Simulation summary

* α-cristobalite SiO2(101) surface with 4.9 single silanol groups/nm², reaction O-WF5* + Me2NNH2 → O-WF4(NHNMe2)* + HF (co-reactant's ligand exchange; following O-H* + WF6 → O-WF5* + HF; the grafted W is bonded to one O of the surface), 1.63 nm² surface cell: rev-vdW-DF2//r²SCAN+rVV10 (remark: r2SCAN+rVV10 missed its lab check on barriers) forward barrier from the adsorbed state 1.07 eV, energy of the activated complex with the isolated reactants taken as zero -0.05 eV, backward activation energy from the adsorbed product complex 0.66 eV
* otherwise Cl-terminated Ge(001)-(2×1), reaction Ge2H6(g) → Ge2H5* + H* (dissociative adsorption) at the two atoms of one dimer (bare Ge and bare Ge), surface cell area 2.56 nm²: rev-vdW-DF2//r²SCAN+rVV10 (remark: r2SCAN+rVV10 missed its lab check on barriers) E_a (relative to the adsorbed state) 0.63 eV, ΔE‡ measured from the infinitely separated reactants -0.15 eV, reverse activation barrier E_a(rev) 1.38 eV
* amorphous Si3N4 with 4.3 NH2 and 4.3 NH per nm², etch step (*N)2SiF2 + HF(g) + HF(g) → (*N)SiF3 + *NH + HF(g) (HF breaking the Si-N back bond, with a second HF as the proton's relay; once the site has reacted with 1 HF), at the Si that starts bonded to F at 1.59, F at 1.61, N at 1.73 and N at 1.75 Å, whose 1.73 Å bond breaks, 1.16 nm² cell: HSE06-D3(BJ)//r²SCAN+rVV10 with a ωB97M-V cluster correction (remark: r2SCAN+rVV10 missed its lab check on barriers; a higher saddle may lie on the way; a proton is already shared or passed in the adsorbed state; its edge-sharing tetrahedra may be unusually reactive; one patch of a glass that a learned potential made; one site of one small amorphous model; the surface is metastable, as it has a lower form) forward barrier from the adsorbed state 1.55 eV, effective barrier (largest energy rise from an earlier to a later state along the pathway, including desorption) 1.55 eV
* Si(110), with one F on each top Si atom, etch step H(g) → H (on the site's own Si), with the surface's Si-Si parted (the first reaction of H• near the Si-Si back bond of (*Si)(*SiF)SiF2; once the site has reacted with 1 F2), 1.25 nm² cell: r²SCAN+rVV10 (remark: this method missed its lab check on barriers; another bond may react more easily; no saddle was found; semilocal DFT tends to lower or remove radicals' barriers) barrier height above the first point on the reaction path 0.00 eV